Simulation summary

BaS3Zn2 [P-4m2] (temperature: 300) was studied in Boltzmann equation in PET-MAD, on a structure that the potential relaxed and DFT didn't, where its off-diagonal share of the lattice thermal conductivity at 300 K in an MLIP-based BTE calculation equals 6 %, its four-phonon scattering rate normalized to the total rate for heat-carrying phonons at 300 K (BTE with MLP force constants) equals 11 % and its thermal-conductivity-weighted median phonon mean free path at 300 K from the BTE with a machine-learning interatomic potential equals 21.2 nm.
Within Boltzmann equation in PET-MAD, on a structure that the potential relaxed and DFT didn't, BaCdRb2Sb2 [Pmc21] (temperature: 300) is found to have an off-diagonal share of the lattice thermal conductivity at 300 K in an MLIP-based BTE calculation of 32 %, a four-phonon scattering rate normalized to the total rate for heat-carrying phonons at 300 K (BTE with MLP force constants) of 12 % and a thermal-conductivity-weighted median phonon mean free path at 300 K from the BTE with a machine-learning interatomic potential of 6.6 nm.
Within Boltzmann equation in PET-MAD, on a structure that the potential relaxed and DFT didn't, LuN3W [C2/m] (temperature: 300, grain: 50) is found to have an off-diagonal share of the lattice thermal conductivity at 300 K in an MLIP-based BTE calculation of 3 %, a four-phonon scattering rate normalized to the total rate for heat-carrying phonons at 300 K (BTE with MLP force constants) of 5 %, a thermal-conductivity-weighted median phonon mean free path at 300 K from the BTE with a machine-learning interatomic potential of 24.3 nm and an average lattice thermal conductivity at 300 K for a grain size of 50 nm (BTE, machine-learning potential) of 3.94 W m-1 K-1.
Within Boltzmann equation in PET-MAD, on a structure that the potential relaxed and DFT didn't, B2BaS2Se2 [F222] (temperature: 300) is found to have an off-diagonal share of the lattice thermal conductivity at 300 K in an MLIP-based BTE calculation of 2 %, a four-phonon scattering rate normalized to the total rate for heat-carrying phonons at 300 K (BTE with MLP force constants) of 9 % and a thermal-conductivity-weighted median phonon mean free path at 300 K from the BTE with a machine-learning interatomic potential of 22.2 nm.